Calculated properties

Crystal	Symmetry	Case	Theory	Result
AlSnO3	P-31m	on the lattice of AlGeO3	r²SCAN	average nearest-neighbor distance 1.849 angstrom; average distance from the Sn site to its 3 nearest neighbors 1.919 angstrom
Au2 Ba1 Se1 Si1 Te3	Cm, monoclinic	keeping the BaAg2SiTe3Se lattice	GGA-PBEsol	average nearest-neighbor distance 2.605 angstrom; average distance from the Au site to its 4 nearest neighbors 2.815 angstrom
CdSnPAs	I212121	+2% biaxial strain in the (100) plane, other dimensions held	r²SCAN	average nearest-neighbor distance 2.601 angstrom; distance from phosphorus to the closest atom in its first coordination shell 2.570 angstrom; longest P–neighbour distance in the first coordination sphere 2.621 angstrom
Sn1 Ti1	P6_3/mmc, hexagonal	keeping the TiGe lattice	r²SCAN	average nearest-neighbor distance 2.620 angstrom; average distance from the Sn site to its 6 nearest neighbors 2.620 angstrom